Calculated properties

crystal, method, E_seg relative to the bulk [eV], Φ_Bn shift [eV]
"Sb-doped a-Ti0.50Si0.50/Si contact sample 1 (dopant on Si site 4, layer 1, coordination: 4 Ti + 3 Si)", HSE06 + SOC, -1.16, 0.051
"Al_Ge at the a-Ti0.50(Si,Ge)0.50/Si0.5Ge0.5 contact (plane 4, site 3, 1 Ge + 3 Si neighbours, sample 4)", HSE06 + SOC, -0.51, 0.559